- monoclinic NbTe2 [C2/m], In_Nb center (site 1 of 2), on 1 of 9 sublattice sites: optB88-vdW (remark: doubtful: it includes the strain energy of another functional's geometry) ΔE_sub 1.85 eV
- ordered Hf0.5Zr0.25Ti0.25N [I4/mmm], Se_N center (next to 2 Hf, 2 Ti and 2 Zr), on 1 of 16 sublattice sites: DFT (PBEsol) (remark: doubtful) ΔE_sub 4.47 eV
- ordered Ta0.5Nb0.5C [Pmma], Sn_Nb center, on 1 of 8 sublattice sites: DFT (PBE) (remark: doubtful: it includes the strain energy of another functional's geometry) ΔE_sub 5.99 eV
- ordered In0.375Ga0.375Al0.25As [P3m1], Si_Ga center (site 2 of 3), on 1 of 9 sublattice sites: PET-OMat-S+D3(BJ) (machine-learned potential) ΔE_sub 1.03 eV
- BPS4 [I-4], Si substituting for B, 1 in 5: r2SCAN meta-GGA ΔE_sub 1.19 eV
- WGeSi [I4mm], Sb_Si center, on 1 of 9 sublattice sites: DFT (PBE) ΔE_sub 2.08 eV
- ordered In0.5Ga0.5AlO3 [R3], Si_Ga center, on 1 of 4 sublattice sites: DFT (PBEsol) ΔE_sub -0.19 eV
- ordered Sc0.75Al0.25N [I4/mmm], Zr_Sc center (site 2 of 2), on 1 of 12 sublattice sites: revTPSS (remark: doubtful: it includes the strain energy of another functional's geometry) ΔE_sub 0.09 eV
- Ni3Al5 [C2/m], Cd_Al center (next to 7 Al and 5 Ni), on 1 of 20 sublattice sites: DFT (PBE) (remark: doubtful: it includes the strain energy of another functional's geometry) ΔE_sub 1.32 eV
- AlGaMgO4 [R3m], Hf_Al center, on 1 of 4 sublattice sites: PET-OMat-S (machine-learned potential) ΔE_sub -1.86 eV
- Sn2GeSSe5, Bi_Sn center (next to 2 S and 4 Se) in a sheet, on 1 of 6 sublattice sites: DFT (PBEsol) ΔE_sub 0.93 eV
- rocksalt YN, Hf_Y center, on 1 of 16 sublattice sites: SCAN (remark: doubtful: it includes the strain energy of another functional's geometry) ΔE_sub -0.16 eV